Computed values

CrMn2Pd (Fm-3m); LDA (remark: doubtful; without LO-TO splitting); highest Γ-point phonon frequency: 230 cm⁻¹
Be2CuAlTe4 (I-42m); GGA-PBEsol; bulk modulus B_0: 59 GPa
CaZr2TeO8 (Cmmm), -1.5% biaxial strain in the (001) plane; r²SCAN; theoretical E_gap: 3.04 eV
Sr2IrH5 (I4mm); LDA (remark: without LO-TO splitting); highest Γ-point phonon frequency: 1971 cm⁻¹
Ti2TaMo3 (P3m1); LDA; electronic density of states near the Fermi level (within about 0.2 eV): 1.176 states/eV per atom
Ni2CuAl (I4/mmm), -1% biaxial strain in the (001) plane; PET-OMat-S (machine-learned potential); strain energy: 1.133 meV/atom; average in-plane stress (tensile positive): -1.547 GPa
W2Si (I4/mcm); r2SCAN-L; electronic density of states near the Fermi level (within about 0.2 eV): 0.602 states/eV per atom
Pt7Ga (Fm-3m), on the lattice of Rh7Ga; HSE (remark: doubtful); electronic density of states near the Fermi level (within about 0.2 eV): 0.819 states/eV per atom